{"formula": "ScCl", "sg": "R-3m", "xc": "r2SCAN+rVV10", "barrier height for layer gliding [meV/Å²]": 0.97, "sliding energy barrier (higher value if there are two interlayer gaps) [meV/Å²]": 0.97}
{"formula": "KNaMoO4", "sg": "Fdd2", "xc": "DFT (PBEsol)", "V/N [Å³/atom]": 17}
{"formula": "K2Zr11NbTe8", "sg": "Amm2", "xc": "r2SCAN meta-GGA", "formation enthalpy [eV atom⁻¹]": -0.8}
{"formula": "Pt", "sg": "Fm-3m", "case": "no spin", "xc": "r2SCAN meta-GGA", "formation enthalpy [eV atom⁻¹]": 0.0}